At the RPBE level, a Si dangling bond (backed by two Si and one O) near the interface of HfO2 on Si(001) (0.4 Å into the Si from interface 1, the upper (001) face of Si against HfO2, total charge 0, reaction: Si• + HCl → Si-Cl + H) (remark: one path at one site in one model; the released atom ends up bonded, not free; the start was held apart, and is no minimum; the path dips below its end; the products have a lower arrangement; not checked against measurements) shows a reaction energy of -0.67 eV.
According to HSE06 on r²SCAN+rVV10 geometries, Li-P codoped zincblende GaN with 12.5% and 12.5% of the cations replaced, respectively (zero pressure, one Ga36Li6P6N48 SQS) (remark: not checked against measurements) has a ΔE_VBM with respect to the wurtzite phase (aligned at anion sites) of -0.10 eV and an E_CBM − E_CBM(wurtzite), aligned at the anions of -0.22 eV.
According to DD-r²SCAN, Ge on La's site in hexagonal La2O3 (P-3m1) (net spin 1 μB at charge -2 and 0 μB at charge -3) (remark: one charge is never the lowest (negative U); it has rearranged away from the named sites) has a (2-/3-) CTL above the VBM of 4.71 eV and a (2-/3-) CTL below the CBM of 1.32 eV.
At the r²SCAN-D4/SMD//B3LYP-D4 level, the aqueous oxidation of the In-Sb bond of InCl2(H2O)-SbH2 (a cluster model of InSb) by Br2 (3 further explicit waters, etchant at 1 mol/L, multistep oxidation) (remark: this method missed its lab check; the change with temperature is unreliable; rough, as its top isn't a saddle; the metal has fewer neighbors than in many solids, so may react far more easily than its film; the metal may hold too few waters; ωB97M-V's barriers on metals are below measured ones) shows a log10 of the Eyring rate constant per bond (s⁻¹) at 80 °C and 1 M etchant of 8.0.
At the HSE06 hybrid DFT level, In replacing Ga next to Li replacing Ga in monoclinic gallium(III) oxide (charge -1, spin 1/2, on the Ga site with 4 O at a mean 1.84 Å and the Ga site with 6 O at a mean 2.00 Å, about C1 symmetry, nucleus: Ga with 6 O at 1.92 to 2.07 Å, 1.98 Å from the atom with the most spin) shows a Voronoi atomic spin population ρ of -0.007 electrons, a local s-channel spin population (PAW-sphere projection) of -0.004 electrons and an integrated p spin density inside the atomic PAW sphere of -0.007 electrons.
According to r2SCAN meta-GGA, substitutional Ti on the Si sublattice at the Σ3 (112)[1-10] symmetric tilt boundary in fluorite CoSi2 (0.96 solutes per nm² of boundary) (remark: not checked against measurements) has a segregation energy from the same sort of site in bulk CoSi2 (negative if bound) at the most stable site of -0.70 eV.
According to r2SCAN meta-GGA, Si diffusion along the Σ3 (112)[1-10] symmetric tilt grain boundary in fcc Rh (remark: this method missed its lab check) has a Si_Rh–V_Rh pair migration barrier along [1-10] of 0.90 eV, a Si_Rh–V_Rh pair migration barrier along [11-1] of 0.94 eV, a Si interstitial(cy) migration barrier along [1-10] of 1.41 eV and a Si interstitial(cy) migration barrier along [11-1] of 2.32 eV.
According to r²SCAN + Landauer transport, P replacing Si at a (101) twin boundary in NiSi (MnP-type) (0.99 solutes per nm² of boundary) (remark: this method missed its lab check on pure metals' clean boundaries; a lower structure may exist; may not be converged) has a segregation-induced change in GB specific resistance of -0.030 fΩ m², a specific resistance of 1.65 fΩ m², a mean electron reflection probability of 50.7 % and a Landauer conductance per unit area of 0.3078 ×10¹⁵ S/m².